Calculated properties

ωB97M(2) with measured sublimation enthalpies predicts that the reaction Rh(CH2CHCH2)3(g) + 9/4 chd(g) → Rh(s) + 15/4 C6H6(g) + 21/4 H2(g) (chd: 1,3-cyclohexadiene) (remark: the same calculation in ωB97M-V missed its lab check) has a reaction enthalpy at 298 K of -1.56 eV.

PBE0-D3(BJ)/SMD//B3LYP-D4 gives the Si(NHSiH3)(OH)2-NHSiH3 + 2 HF reaction in water (Si–N cleavage, silicon nitride cluster model) (3 further explicit waters, etchant at 1 mol/L, its parts already together, associative path) (remark: this method missed its lab check; ωB97M-V's Si-N barriers are far below those from measured etch rates) a Gibbs energy barrier at 25 °C (largest rise from the reactants or any minimum reached first) of 49.1 kJ/mol and a log10 of the Eyring rate per bond in s⁻¹ (25 °C, 1 mol/L of preassociated etchant) of 4.2.

rev-vdW-DF2 gives an ordered monolayer of the alcohol C8H18O (R-OH → RO* + ½ H2, R = octyl) on pristine (111) facet of Ir (4.49 molecules per nm², 2 per cell) (remark: this kind of calculation missed its lab check; such tilts were far too large) a mean tilt of the tails from the surface normal of 40 degrees.

rev-vdW-DF2 gives W_3/m-WO3(001) (clean surface) (lowest form found, unreacted with the surface) (remark: the same calculation in r2SCAN+rVV10 missed its lab check; may include a change of the surface itself; an atom lies within the surface; includes the cost of raising sunken adatoms to the surface; rests on an intact structure that is metastable against reacting with the surface; a cluster reacted with the surface in this method; the flat form may be barely stable, or a saddle; the flat form isn't level) a binding energy per atom against isolated adatoms (positive if bound) of -0.35 eV and an energy to detach one atom as an isolated adatom of -0.37 eV.

r2SCAN+rVV10 gives GaN(10-10), with one OH on each top Ga and one H on each top N, after adsorbing 6.1 HF per nm² (0.99 nm² cell) (remark: a rebuilt layer, which a real surface needn't reach) a mean Bader charge before the modification (surface O bonded to 1 H of the added atoms) of -1.26 e and a mean Bader charge after the modification (surface O bonded to 1 H of the added atoms) of -1.22 e.

r2SCAN+rVV10 predicts that layered hexagonal (held flat) AlN with Ga on 16.7% of the cation sites and Gd on 16.7% of the cation sites (stress-free, one quasi-random Al32Ga8Gd8N48 cell) has an effective coordination number of N of 3.9 and a mean bond length of N of 1.985 Å.

r2SCAN predicts that the complex formed by H in an interstitial position and a Ti dopant on a Hf site in baddeleyite-type HfO2 (net spin 1 μB at charge 0 and 0 μB at charge -1, in a metastable form at charge 0) (remark: one charge is never the lowest (negative U); this method missed its lab check) has a transition level above valence band (0/-1) of 3.19 eV and a transition level below conduction band (0/-1) of 1.39 eV.

HSE06 predicts that a Pt dopant on a Sr site in Aurivillius-phase SrBi2Ta2O9 in Cmc21, orthorhombic (remark: this charge state isn't settled) has a distance from the Pt atom to its nearest neighbour, O (charge +4) of 1.97 Å and a displacement of the Pt atom from the lattice site (charge +4) of 1.01 Å.

r2SCAN predicts that Cr solute at the (21-31) twin boundary in hexagonal close-packed Ru (one solute atom per 0.93 nm²) (remark: only its sign was checked against measurements; the host has moments that may be an artifact) has a Rice-Wang change in the work of separation per solute atom (negative if embrittling) (solute left where the cleavage finds it) of -0.14 eV and a change in the work of separation per area (solute left where the cleavage finds it) of -0.02 J/m².

r2SCAN predicts that an O atom (bonded to 1 In and 3 Zn; 2.70 Å from the defect) at an O vacancy (charge 0; the missing O was bonded to 1 Ga and 3 Zn; nearest metals Zn at 1.5 Å, Ga at 2.2 Å, Zn at 2.4 Å, Zn at 2.6 Å and Ga at 3.1 Å) in amorphous InGaZnO_x (In/Ga/Zn molar ratio 1/3/6) (remark: not checked against measurements; a learned potential made the glass; it may ionize in a larger cell; with the core hole its sign may differ) has an initial-state O 1s binding-energy shift (relative to its element's mean in the defect-free film) of -0.27 eV and an initial-state O 1s binding-energy shift (relative to the same atom without the defect) of 0.32 eV.

LAK on r2SCAN geometries gives an O atom (bonded to 3 In and 1 Zn; 3.09 Å from the defect) at an O vacancy holding two H (charge +2; as one H on metal and a hydroxyl; the missing O was bonded to 1 In and 2 Ga; nearest metals Ga at 1.9 Å, In at 2.1 Å, Ga at 2.5 Å, In at 3.1 Å and Ga at 3.5 Å) in amorphous InGaZnO_x (In/Ga/Zn molar ratio 2/3/1) (remark: such values missed their lab check; a learned potential made the glass; the sign means little, as η is near 1) a quadrupole coupling C_Q of ¹⁷O of -1.48 MHz.

a collision-limit estimate on CCSD(T)//PBE0-D3(BJ) with Lindemann falloff predicts that the gas-phase reaction CH2CCHNCH2 → CH2CCH + CH2N (remark: not checked against measurements) has a log10 of an upper bound on the rate constant in s⁻¹ (300 °C, in 100 Pa of N2) of -6.0.

r2SCAN gives the (01-12) surface of Pd2Al3 in P-3m1 (D513 structure, 16.9 Å slab, relaxed in the 1×1 cell, cut between atomic planes 1.93 Å apart, with Pd and Al outermost on both sides, for the Al atom 0.11 Å below the outermost atom) (remark: the indices depend on the axes' setting, which may be turned 180° about c from the usual one) an outward displacement from the bulk site of -0.06 Å, a lateral displacement from the bulk site of 0.09 Å, a Bader charge of 1.27 e and a shortest Al-Pd distance of 2.562 Å.

CCSD(T)//ωB97X-D3(BJ) predicts that the gas-phase dissociative electron attachment e⁻ + Si(nPr)(OMe)3 → Si(OMe)3⁻ + nPr (remark: not checked against measurements) has a thermochemical threshold energy at 0 K of 2.60 eV.

PBEsol on HSE06 geometries predicts that the complex formed by O at a substitutional site and Ge at a substitutional site in cubic diamond (C) (charge +1, spin 1/2, about Cs symmetry, nucleus: C with 3 C at 1.48 to 1.50 Å, with the most spin) has an isotropic ¹³C hyperfine coupling a of 92.9 MHz, an axial ¹³C hyperfine coupling b (A∥ = a + 2b) of 68.5 MHz and a net spin on the atom (in its Voronoi cell) of 0.582 electrons.

rev-vdW-DF2 gives CO2* → CO* + O* over the clean Al-terminated D023-ZrAl3(110) surface (remark: not checked against measurements) a reaction energy (each species adsorbed separately) of -1.17 eV.

PBEsol ΔSCF on r2SCAN geometries gives a Ta atom (bonded to 5 N at 2.18 to 2.72 Å and 1 Ta at 2.98 Å; 2.4 Å into the electrode from the electrode's outer plane) in a stack of amorphous Al2O3 between TaN(001) electrodes (remark: atoms' shifts narrowly missed their lab check; one small model of the interface; the stack has a lower, rebuilt form) a difference of the Ta 4f binding energy from that of gaseous TaF5 (the solid's counted from the Fermi level, and the gas's from the vacuum level) of -12.01 eV, a core-level Ta 4f binding-energy shift (relative to the mean line inside the electrode) of -0.67 eV, an initial-state part of the Ta 4f shift (relative to the mean line inside the electrode) of -0.79 eV and a final-state (screening) part of the Ta 4f shift (relative to the mean line inside the electrode) of 0.12 eV.

transition-state theory on PBEsol with r2SCAN+rVV10's prefactor gives one Sn adatom at the A step of Cu(111), the step with a square microfacet (remark: the same calculation in r2SCAN+rVV10 missed its lab check on barriers) a rate per path of hopping along the step's foot (25 °C) of 2.3e+08 s⁻¹, a rate per path of hopping along the step's foot (100 °C) of 1.4e+09 s⁻¹, a rate per path of hopping along the step's foot (250 °C) of 1.1e+10 s⁻¹ and a rate per path of hopping along the step's foot (400 °C) of 3.6e+10 s⁻¹.

RPBE+D4 predicts that S diffusion along the coincidence interface of Cu(111) with two sheets of 2H-MoS2 (matched at 19:12 surface cells, rotated by 6.6°, MoS2 strained by -0.2% and -0.2%) (remark: the same calculation in r2SCAN missed its lab check; an idealized interface) has a segregation energy from its most stable site in bulk Cu (negative if bound) of -0.91 eV.

harmonic transition-state theory on RPBE//rev-vdW-DF2 gives the reaction Mo((CH3)3CN)2Cl2* → Mo((CH3)3CN)2Cl* + Cl* on Mo(110) precovered with 6.8 Cl per nm² (1.75 nm² cell) (remark: a ligand has nearly left the adsorbed molecule; an earlier saddle may be higher; may be too fast, as any rise to the separated fragments isn't counted; the reactant is unbound in this method, so this means little) a log10 of the forward rate constant in s⁻¹ (200 °C) of 10.5, a log10 of the forward rate constant in s⁻¹ (300 °C) of 10.9 and a log10 of the forward rate constant in s⁻¹ (400 °C) of 11.2.

optB88-vdW//rev-vdW-DF2 predicts that TiCl4* → TiCl3* + Cl* on the Al-terminated Al3Ti(110) surface with 3.6 CH3CH(CH2)CH3/nm² preadsorbed (1.4 nm² cell) (remark: the same calculation in rev-vdW-DF2 missed its lab check on clean surfaces' barriers; the layer rearranges into a higher form than its reference, and a lower one may exist; getting through the layer probably has a higher barrier; it binds differently on the clean surface) has an energy of the transition state less that on the clean surface, both relative to the gas of 2.09 eV.

rev-vdW-DF2 gives an adlayer of atomic O on Al/Cu-terminated η2-CuAl(001) (axes b < c < a) (1.23 nm² cell) (remark: not checked against measurements; the surface itself rearranges; at best metastable in rev-vdW-DF2; lies above a mixture of thinner and denser layers in rev-vdW-DF2) a mean formation energy per adsorbate (6.5 per nm², against O2(g)) of -3.95 eV.

rev-vdW-DF2//r2SCAN+rVV10 gives the etch step (*C)3Si• + IF5(g) → (*C)3SiF + IF4(g) (the dangling bond taking F from IF5) on 4H-SiC(0001), with one H on each top Si atom (0.98 nm² cell) (remark: r2SCAN+rVV10 missed its lab check on barriers; no saddle was found; on the hexagonally stacked one of this polytype's two terraces; semilocal DFT tends to lower or remove radicals' barriers) an overall barrier (largest rise from any state to a later one, desorption included) of 0.33 eV.

ωB97M-V//ωB97X-D3(BJ) gives the gas-phase dissociation Co(MeCp)(chd)⁺ → Co(chd) + MeCp⁺ (chd: 1,3-cyclohexadiene) (remark: not checked against measurements; the double hybrid and the other functionals disagree; a ground state's spin is unsure) a dissociation energy at 0 K of 6.02 eV.

optB88-vdW//rev-vdW-DF2 gives CHC* → C2* + H* on Si-terminated NbSi2(10-12) with 11.7 Si/nm² preadsorbed (1.53 nm² cell) (remark: not checked against measurements; the surface itself rearranges; the layer rearranges into a lower form than its reference; the layer has a lower arrangement that the search missed) a reaction energy (each species adsorbed separately) of 0.47 eV.

LDA on r2SCAN+rVV10 geometries predicts that a free-standing (110) film of 4 cation layers cut from non-polar orthorhombic (Pbcn) Hf0.5Zr0.5O2 (indexed on a 5.0 × 5.7 × 5.2 Å cell, Hf and Zr in alternate planes, with 2 H2O taken up on each face per 39 Å² cell) (remark: not checked against measurements; sensitive to the arrangement of H) has a magnitude of the difference between its faces' vacuum levels of 0.00 eV.

optB88-vdW//rev-vdW-DF2 predicts that SiI3N(C(CH3)(NCH(CH3)2))(CH(CH3)2) adsorbed on Ni/Si-terminated NiSi(010) (axes b < a < c) (remark: the same calculation in rev-vdW-DF2 missed its lab check on binding energies; the surface itself rearranges; a lower, chelated state may have been missed) has a harmonic free energy of adsorption at 10 Pa (200 °C) of 0.42 eV, a harmonic free energy of adsorption at 10 Pa (300 °C) of 0.72 eV and a harmonic free energy of adsorption at 10 Pa (400 °C) of 1.01 eV.

PBEsol predicts that the band of the C-C stretch of CH3 bonded to C (mixed with the rock of CH3 bonded to C; the higher in wavenumber of 2 such; one mode per cell) at the reacting site after the step Si-H* + Hf(NEtMe)4 → Si-NEtMe* + HfH(NEtMe)3 on Si(100)-(2×1)-H phase with all dimers doubly occupied as H–Si–Si–H (1.2 nm² cell) (remark: the product may have lower forms) has a harmonic wavenumber of 1052 cm-1.

PBE0-D3(BJ)/SMD//B3LYP-D4 with no outer waters predicts that the aqueous conversion of [TiO(C2H4NO2)2(OH)]⁻ (distorted octahedral, singlet, ligand bound by 2 amine N and 2 carboxyl O) to [Ti(C2H4NO2)2(OH)3]⁻ (octahedral, singlet, ligand bound by 2 amine N and 1 carboxyl O) (balanced by liquid water; ligand, in any protonation state: glycinate) (remark: not checked against measurements) has a standard Gibbs energy change at 25 °C of 23.2 kJ/mol.

HSE06 on r2SCAN geometries gives an In atom (bonded to 5 O at 2.02 to 2.36 Å) in a-InZnO (In:Zn = 5:1) (defect-free, quenched sample 4) (remark: such values missed their lab check, which had only other elements; a learned potential made the glass; the sign means little, as η is near 1) a quadrupole coupling C_Q of ¹¹⁵In of 344 MHz.

r2SCAN gives an In atom (bonded to 6 O at 2.11 to 2.25 Å) (the lower in coupling of 2 such) in amorphous InGaZnO_x (In/Ga/Zn molar ratio 10/1/1) (defect-free, quenched sample 5) (remark: such values missed their lab check, which had only other elements; a learned potential made the glass) a quadrupole coupling C_Q of ¹¹⁵In of 132 MHz and a field-gradient asymmetry η of 0.68.

transition-state theory on HSE06-D3(BJ)//r2SCAN+rVV10 predicts that the ligand transfer F* + TiCl4 → Cl* + TiFCl3, which hands Cl to a top Y atom (originally bonded to 8 F) on YF3 surface with (010) orientation (1.66 nm² cell) (remark: r2SCAN+rVV10 missed its lab check on barriers; a higher saddle may lie on the way; a lower path may exist; the products lie above the transition state; the saddle may be that of another motion; this method's largest rise lies between other states) has a log10 of the rate constant of crossing the barrier in s⁻¹ (from the adsorbed state, 150 °C) of 6.4, a log10 of the rate constant of crossing the barrier in s⁻¹ (from the adsorbed state, 250 °C) of 7.6 and a log10 of the rate constant of crossing the barrier in s⁻¹ (from the adsorbed state, 350 °C) of 8.4.